Computed values

Compound	Case	Theory	Remark	Result
aqueous-phase deprotonation step [SeO(OH)2] → [SeO2(OH)]⁻ + H⁺	-	ωB97M-V/C-PCM//B3LYP-D4 with no outer waters and a literature proton hydration energy	the same calculation in ωB97M-V/SMD missed its lab check	−log Ka at 25 °C 4.1
conversion of [Ta(C6H6O7)(OH)3(H2O)] to [Ta(C6H5O7)(OH)3]⁻ in water by H⁺ dissociation coupled with H2O elimination	ligand, in any protonation state: citrate	r²SCAN-D4/SMD//B3LYP-D4 with no outer waters and a literature proton hydration energy	the same calculation in ωB97M-V/SMD missed its lab check; the method's mean absolute error on like measurements is 4.0 log units	−log Ka at 25 °C -1.8
[In(H3SiO4)(H2O)5]2+ = [In(H3SiO4)(OH)(H2O)4]+ + H+ (aqueous)	ligand, in any protonation state: silicate	PBE0-D3(BJ)/SMD//B3LYP-D4 with 12 explicit outer waters	the same calculation in ωB97M-V/SMD missed its lab check; the method's mean absolute error on like measurements is 2.2 log units	−log Ka at 25 °C -0.4
the aqueous equilibrium [Pd(OH)3(H2O)3]⁺ ⇌ [Pd(OH)4(H2O)2] + H⁺	-	ωB97M-V/SMD//B3LYP-D4 with 12 explicit outer waters plus a DLPNO-CCSD(T) correction found without them	the same calculation in ωB97M-V/SMD missed its lab check; the method's mean absolute error on like measurements is 1.9 log units	−log Ka at 25 °C 4.7
the aqueous equilibrium [AuCl2(H2O)2]⁺ ⇌ [AuCl2(OH)(H2O)] + H⁺	-	DLPNO-CCSD(T)/CBS//B3LYP-D4 plus ωB97M-V/SMD solvation with no outer waters and a literature proton hydration energy	the same calculation in ωB97M-V/SMD missed its lab check; the method's mean absolute error on like measurements is 4.4 log units	−log Ka at 25 °C -6.5
the aqueous equilibrium [Ru(C6H4O2)(H2O)4]⁺ ⇌ [Ru(C6H4O2)(OH)(H2O)3] + H⁺	ligand, in any protonation state: catecholate	PBE0-D3(BJ)/SMD//B3LYP-D4 with 12 explicit outer waters	the same calculation in ωB97M-V/SMD missed its lab check; the method's mean absolute error on like measurements is 2.2 log units	−log Ka at 25 °C 3.0
[Cd(NH2OH)(H2O)5]2+ = [Cd(NH2OH)(OH)(H2O)4]+ + H+ (aqueous)	ligand, in any protonation state: hydroxylamine	ωB97M-V/SMD//B3LYP-D4 with no outer waters and a literature proton hydration energy	this method missed its lab check; the method's mean absolute error on like measurements is 4.1 log units	−log Ka at 25 °C 6.4; ΔG°_rxn(25 °C) 36.4 kJ/mol
the aqueous equilibrium [WO(OH)2(H2O)3]⁺ ⇌ [WO(OH)3(H2O)2] + H⁺	-	LC-ωPBE-D3(BJ)/SMD//B3LYP-D4 with no outer waters and a literature proton hydration energy	the same calculation in ωB97M-V/SMD missed its lab check; the method's mean absolute error on like measurements is 4.1 log units	−log Ka at 25 °C 0.4
[MoCl(H2O)5]2+ = [MoCl(OH)(H2O)4]+ + H+ (aqueous)	-	r²SCAN-D4/SMD//B3LYP-D4 with 12 explicit outer waters	the same calculation in ωB97M-V/SMD missed its lab check; the method's mean absolute error on like measurements is 2.6 log units	−log Ka at 25 °C 2.6
[Ge(C2H3O2)(OH)4]⁻ + H2O = [Ge(C2H3O2)(OH)5]²⁻ + H⁺ (aqueous)	ligand, in any protonation state: acetate	PBE0-D3(BJ)/SMD//B3LYP-D4 with no outer waters and a literature proton hydration energy	the same calculation in ωB97M-V/SMD missed its lab check; the method's mean absolute error on like measurements is 4.1 log units	−log Ka at 25 °C 21.2
the aqueous equilibrium [Sb(C2O4)(OH)(H2O)] ⇌ [Sb(C2O4)(OH)2]⁻ + H⁺	ligand, in any protonation state: oxalate	ωB97M-V/SMD//B3LYP-D4 with no outer waters and a literature proton hydration energy	this method missed its lab check; the method's mean absolute error on like measurements is 4.1 log units	−log Ka at 25 °C 0.9; ΔG°_rxn(25 °C) 5.0 kJ/mol
[Pt(NH3)2(H2O)2]2+ = [Pt(NH3)2(OH)(H2O)]+ + H+ (aqueous)	-	DLPNO-CCSD(T)/CBS//B3LYP-D4 plus ωB97M-V/SMD solvation with no outer waters and a literature proton hydration energy	the same calculation in ωB97M-V/SMD missed its lab check; the method's mean absolute error on like measurements is 4.4 log units	−log Ka at 25 °C 2.5